Relaxed structures from a DFT study of the gas-phase insertion TiBr4 + SiHCl → Ti(SiHBrCl)Br3

They can include metastable forms and fragments. Learned potentials proposed many of the starting structures.

A free molecule (4 Br, 1 Cl, 1 H, 1 Si and 1 Ti atoms, singlet), relaxed in ωB97X-D3(BJ):
8
pbc="F F F"
Ti -0.276 -0.388 1.344
Br 0.165 1.707 2.196
Br -2.432 -1.078 0.905
Br 1.347 -2.024 1.415
Cl 2.132 0.829 -1.197
Si 0.206 0.163 -1.04
H 0.033 -0.976 -1.966
Br -1.175 1.768 -1.657

The reactants' complex (4 Br, 1 Cl, 1 H, 1 Si and 1 Ti atoms, singlet), relaxed in ωB97X-D3(BJ):
8
pbc="F F F"
Ti -0.204 0.268 -0.879
Br -0.056 1.726 1.105
Br -1.627 1.772 -1.948
Br -1.331 -1.734 -0.99
Br 1.702 0.236 -2.166
Si 1.147 -0.279 1.884
H 0.881 -0.695 0.349
Cl -0.513 -1.295 2.645
